DFT results

With r2SCAN+rVV10, we obtain for Nb substituting for In in chalcopyrite AgInSe2 [I-42d] (1 in 8) a total spin moment m_s of the cell of 1.926 μB and a largest atomic spin magnetic moment of 1.249 μB.
With MS1, we obtain for the (100) facet of Ag2SrSbAs [P4/nmm, No. 129] (11.5 Å film) an E_vac − E_F of 4.11 eV.
Calculations on neutral Ga on the Cu site (site 2 of 5) in GaInCu14 [P4/mmm, No. 123] (32-atom cell) with GGA-PBEsol yield a D(E) averaged from about 0.4 eV below to about 0.4 eV above E_F of 0.302 states/eV per atom.
Calculations on a neutral Sc-site vacancy (5-fold site) in Sc8As3PTe3 [R-3m, No. 166] (30-atom cell) with vdW-DF3-opt1 (remark: doubtful: the average over energy may be far from the value at the Fermi level itself, and can even change the other way) yield a D(E) averaged from about 0.4 eV below to about 0.4 eV above E_F of 0.572 states/eV per atom.
With GGA-PBEsol, we obtain for a Sr-on-Ca substitution in Zn4AgCa [F-43m, No. 216] (1 in 4) an energy of substitution of 0.44 eV.
Calculations on a Bi-on-Gd substitution in hexagonal Gd2O3 (1 in 12) with GGA-PBEsol yield a lattice parameter along the a axis of 3.712 Å, a unit-cell parameter c of 5.861 Å, an average distance from the impurity site to the 7 nearest atoms of 2.474 Å and a relative variation of the volume per atom of 0.967 %.
Calculations on a neutral I vacancy (3-fold site) in vacancy-ordered double perovskite Rb2TeI6 [P4/mnc] (36-atom cell) with AM05 yield a total spin moment m_s of the cell of 1 μB and a largest atomic spin magnetic moment of 0.298 μB.
With r²SCAN, we obtain for Bi3Ag4Ba2Sb [C222, No. 21] a D(E) averaged from about 0.4 eV below to about 0.4 eV above E_F of 0.355 states/eV per atom.
With DSH, we obtain for a neutral Ni interstitial in BiNiLa [F-43m, No. 216] (24-atom cell) (remark: doubtful) a calculated ε(lowest unoccupied) − ε(highest occupied) of 0.092 eV.
With LDA, we obtain for the (110) facet of USeTe [Pnma, No. 62] (7.3 Å film) a magnetization M of 0.67 Bohr magnetons per atom.
Calculations on the (110) facet of Heusler AlTiZr2 (4.8 Å film) with r²SCAN yield an E_vac − E_F of 3.65 eV.
With r²SCAN, we obtain for a neutral H interstitial in Zn2SnSi2O8 [C2/m] (26-atom cell) a calculated largest gap near E_F of 1.923 eV and a calculated ε(lowest unoccupied) − ε(highest occupied) of 0.000 eV.
Calculations on a W-on-Ta substitution in Ru6NbTa2Ti3 [P-3m1, No. 164] (1 in 8) with r²SCAN yield a lattice parameter along the a axis of 4.398 Å, a unit-cell parameter c of 10.79 Å, an average distance from the impurity site to the 8 nearest atoms of 2.710 Å and a relative variation of the volume per atom of -0.212 %.
With rev-vdW-DF2, we obtain for Zn substituting for Pt in La2Pt2Pd4B [I4/mmm] (1 in 8) a D(E) averaged from about 0.4 eV below to about 0.4 eV above E_F of 0.358 states/eV per atom.
With TM, we obtain for Ga2Au3Ba [P6/mmm, No. 191] a D(E) averaged from about 0.4 eV below to about 0.4 eV above E_F of 0.451 states/eV per atom.
With r²SCAN, we obtain for Cu4La2P3 [I-4m2, No. 119] a volume per atom of 17.8 Å³ per atom.